Calculated properties

When a nanosheet of SnPbSSe is calculated with GLLB-SC, the hole effective mass (harmonic mean over directions) is 0.208 m_e.

When Be2C (Fm-3m) (+2.4% biaxial strain in the (110) plane) is calculated with HSE06@PBE, the calculated bandgap is 1.74 eV.